Simulation summary

According to rev-vdW-DF2, MgGe2SnS5 (P3m1) has a volume per atom of 21.0 Å³/atom.
At the revPBE level, an atomically thin sheet of InGaSe2 shows a calculated direct gap Eg,dir of 1.413 eV.